PBEsol on r2SCAN+rVV10 geometries predicts that perovskite-type SrTiO3 in which zirconium replaces 1 of the titanium atoms in 4 formula units ((001) epitaxial film at a biaxial misfit strain of 0%, P1 phase, pseudocubic axes chosen so that a ≤ b) (remark: this method missed its lab check; for one orientation of the dopants) has an aa component of the electronic dielectric tensor of 5.58, an optical dielectric constant along the b axis of 5.59 and a high-frequency dielectric constant along c of 5.50.